solid Sc(C5HMe4)3 (C5HMe4 has SMILES Cc1c(C)c(C)[cH-]c1C), molecular solid in R-3, primitive cell of 2 formula units, assumed to pack like the corresponding lutetium compound
functional: rev-vdW-DF2
density: 1.230 g cm⁻³
lattice constant a: 15.149 Å
lattice constant c: 16.646 Å
lowest optical phonon frequency ω_opt(Γ): 43 cm^-1

solid Co(C10H16BN4)2 (C10H16BN4 has SMILES Cc1cc(C)n([BH2-]n2nc(C)cc2C)n1), P21/c molecular crystal with 4 formula units in the primitive unit cell
functional: rev-vdW-DF2
density: 1.373 g cm⁻³
lattice parameter along the unique axis: 13.837 Å